First-principles data

formula; symmetry; system; functional; remark; result; experiment
TiSi; #65; +3% biaxial strain in the (001) plane; LDA; -; lowest Γ-point phonon frequency excluding acoustic modes (imaginary reported as negative) 139.0 cm⁻¹; -
SrSnBr4; P4/nmm; at 2 GPa; r2SCAN+rVV10; -; "lattice parameter along the a axis 5.491 Å; unit cell dimension c 11.47 Å; density 5.049 g/cm³; ⟨dNN⟩ 2.918 Å; minimum distance from Br to its nearest neighbors 2.689 Å; longest Br bond length in the first coordination shell 3.444 Å"; -
PbSi7C4; P3m1; -; LDA; -; electronic density of states near the Fermi level (within about 0.4 eV) 0.185 states/eV per atom; -
MgBr2; Cmcm; on the lattice of MgCl2; HSE06@PBE; -; calculated bandgap energy 4.12 eV; unstrained MgBr2 (P-3m1): band gap = 8.2 eV
Li3SrScTe4; #215; -; LDA; -; volume per atom 32.0 Å3/atom; -
tetragonal perovskite BaTiO3; -; -; r2SCAN; -; "lattice parameter along the a axis 3.973 Å; unit cell dimension c 4.110 Å; density 5.969 g/cm³; ⟨dNN⟩ 2.085 Å; minimum distance from O to its nearest neighbors 1.822 Å; longest O bond length in the first coordination shell 1.993 Å"; a = 3.992, c = 4.036 Å (tetragonal perovskite, 298 K), density = 6.02 g/cm³ (300 K)
β-tin Si; -; -; LDA; -; "electronic density of states near the Fermi level (within about 0.2 eV) 0.346 states/eV per atom; average Fermi velocity 12.76 10⁵ m/s"; -
GeSSe; -; 2D slab; PBEsol; doubtful: the gap is so narrow that the bands may be crossed or inverted; calculated Eg (direct) 0.678 eV; -
VW2MoS8; #156; -; PBE+D3(BJ); -; volume per atom 17.1 Å3/atom; -
GdLaCo4Ni6; Pmmm; -; PBE+U; -; volume per atom 14.1 Å3/atom; -
Pb6S3SeTe2; #10; -; PBEsol; -; calculated bandgap energy 0.24 eV; -
FeNiB2; I-4m2; +3.6% biaxial strain in the (100) plane, other dimensions held; PET-OMat-S (machine-learned potential); -; "E(ε) − E(0) 35.10 meV/atom; mean in-plane stress (negative in compression) 17.80 GPa"; -
ordered Sc0.25Al0.75N; #156; -; LDA; doubtful: it includes the strain energy of another functional's geometry; E_form -1.72 eV/atom; -
epsilon-TiH2; I4/mmm; -0.8% biaxial strain in the (001) plane; vdW-DF2; -; lowest Γ-point phonon frequency excluding acoustic modes (imaginary reported as negative) 998.7 cm⁻¹; -
Mo2ReS3Se3; -; 2D slab, +2% biaxial strain in its plane; WC; -; electronic density of states near the Fermi level (within about 0.2 eV) 0.407 states/eV per atom; -
MoZrC2; #186; at 6 GPa; PBE; doubtful; total DOS at the Fermi energy 0.571 states/eV per atom; -
HfTa3Cr2C6; #5; spins ferromagnetic; r2SCAN; doubtful: it includes the strain energy of another functional's geometry; E_form -0.53 eV/atom; -
ZrMoN2; #187; +2% biaxial strain in the (10-10) plane, other dimensions held; PBE; doubtful; average Fermi velocity 2.363 10⁵ m/s; -
WTi3C4; #166; -; PBEsol; -; volume per atom 10.0 Å3/atom; -
MnAu; #221; on the lattice of MnHg; r2SCAN; -; "electronic density of states near the Fermi level (within about 0.4 eV) 0.427 states/eV per atom; largest atomic spin magnetic moment 4.302 μ_B"; unstrained MnAu (phase not stated): ordered moment = 4.6 μB (for Mn, neutron diffraction)
Ba3ZrTi2O9; #99; at 15 GPa; GLLB-SC; -; electron effective mass 0.79 m_e; -
Na2La2Si3O10; #139; -; r2SCAN+D3(BJ); -; volume per atom 10.6 Å3/atom; -
L12 Pt3In; Pm-3m; -0.8% biaxial strain in the (111) plane; r2SCAN; doubtful: it includes the strain energy of another functional's geometry; E(ε) − E(0) 6.433 meV/atom; -
Al4PAs3; R3m; -; LDA; -; E_form -0.53 eV/atom; -